{"compound": "Al(CH3CH(CH2)CH3)2(iPr-amd) adsorbed on Al-terminated NiAl(100)", "system": "iPr-amd: N,N'-diisopropylacetamidinate", "method": "detailed balance with unit sticking on optB88-vdW//rev-vdW-DF2", "remark": "the same calculation in rev-vdW-DF2 missed its lab check on binding energies", "log10 k_des (s⁻¹) at 200 °C": -1.0, "log10 k_des (s⁻¹) at 300 °C": 3.1, "log10 k_des (s⁻¹) at 400 °C": 6.0}
{"compound": "AlH2(Me-amd) adsorbed on Al/Cu-terminated θ-CuAl2(101)", "system": "Me-amd: N,N'-dimethylacetamidinate", "method": "detailed balance with unit sticking on optB88-vdW//rev-vdW-DF2", "remark": "the same calculation in rev-vdW-DF2 missed its lab check on binding energies", "log10 k_des (s⁻¹) at 200 °C": 3.3, "log10 k_des (s⁻¹) at 300 °C": 6.2, "log10 k_des (s⁻¹) at 400 °C": 8.1}